Calculations on Pb substituting for In in WIr2In in P4/mmm (1 in 8) with PBEsol yield a DOS near EF (about ±0.4 eV) of 0.475 states/eV per atom. Calculations on Ni4Au3In2 in C2/m with SOGGA yield a DOS near EF (about ±0.4 eV) of 0.667 states/eV per atom. With r²SCAN, we obtain for rhombohedral Nb2V3Al in R-3m a DOS near EF (about ±0.4 eV) of 1.052 states/eV per atom. Calculations on Ca incorporated on the Ba sublattice in trigonal barium disilicide (16.7% Ca-doped) with HSE12s yield a DOS near EF (about ±0.4 eV) of 0.199 states/eV per atom. Calculations on a neutral N interstitial in Ga3NAsSb in Cm (36-atom cell) with HSE06 yield a DOS near EF (about ±0.4 eV) of 0.103 states/eV per atom. Calculations on Ge incorporated on the Sn sublattice (site 1 of 3) in trigonal ordered Sn1.5Si5.5C in P3m1 (1 of 9 replaced) with r²SCAN yield a DOS near EF (about ±0.4 eV) of 0.087 states/eV per atom. Calculations on cubic ScIr2In in Fm-3m with HSE12s yield a DOS near EF (about ±0.4 eV) of 0.180 states/eV per atom. With r²SCAN, we obtain for cubic CeSn3S8 in Pm-3m a DOS near EF (about ±0.4 eV) of 0.784 states/eV per atom. Calculations on a neutral N interstitial in Ir2NiCu2Al3 in Cmm2 (32-atom cell) with PBEsol yield a DOS near EF (about ±0.4 eV) of 0.505 states/eV per atom. With r²SCAN+rVV10, we obtain for Co incorporated on the Cu sublattice in rhombohedral Ca2Pt3Cu in R-3m (1 of 4 replaced) a DOS near EF (about ±0.4 eV) of 0.482 states/eV per atom, a spin polarization around the Fermi energy of -4.74 %, a total magnetization of the cell of 2.172 μ_B and a maximum atom-resolved spin moment of 1.970 μ_B. With r²SCAN, we obtain for a neutral W vacancy defect (next to 3 Mo, 2 Nb and 3 W) in trigonal NbW4Mo in P3m1 (supercell size: 36 atoms) a DOS near EF (about ±0.4 eV) of 0.481 states/eV per atom. Calculations on ZrSnPtSe3Te3 in Cm with rev-vdW-DF2 yield a DOS near EF (about ±0.4 eV) of 0.284 states/eV per atom.